At the DFT (r2SCAN) level, Gd₃NbO₇ in C222₁ shows a largest on-site spin moment of 6.751 μ_B.

According to r²SCAN+rVV10, A15 V₃Co (+1% biaxial strain in the (110) plane) has a calculated Eg of 0.00 eV.

At the SOGGA level, BaSrAu₃ in Amm2 (at 6 GPa) shows a volume per atom of 24.6 Å^3/atom.

At the DFT-PBEsol level, RbAgSiCl₆ in P312 (remark: without LO-TO splitting) shows a highest Γ-point phonon frequency of 404 cm⁻¹.

According to DFT-PBEsol, Mn₄Co₂PbSi in P4̄m2 (remark: doubtful) has a DOS within ~0.2 eV of EF of 0.735 states/eV per atom, a near-EF spin polarization of 47.14 % and a largest on-site spin moment of 2.987 μ_B.

At the PBEsol0 level, Fe3AlInSi3 in P-1 (+2% biaxial strain in the (001) plane, other dimensions held) (remark: doubtful) shows a calculated smallest valence-to-conduction band gap at the same k-point of 1.623 eV.

According to MACE-MPA-0 (machine-learned potential), TiTa₇ in P4/mmm (+2% uniaxial strain along [001]) has a volume per atom of 18.1 Å^3/atom.

At the DFT-PBEsol level, Zn₂Si₂PSb₂As in C2 shows an electron effective mass m* of 0.08 m₀.

At the DFT-PBEsol level, MgSnH₆ in R3̄ shows a volume per atom of 10.3 Å^3/atom.

According to SevenNet-l3i5 (machine-learned potential), CuAu-I ordered InGaAs₂ in P4̄m2 has a bulk modulus B0 of 53 GPa.

According to DFT-PBEsol, CsScMnBr₆ in P312 has a calculated Eg of 1.99 eV.

According to PBEsol+DMFT, RuVO3 in R-3 has a largest persistent d-electron local moment in the paramagnet of 0.788 μ_B, a largest instantaneous d-shell magnetic moment of 1.604 μ_B and a quasiparticle mass renormalization of 2.336.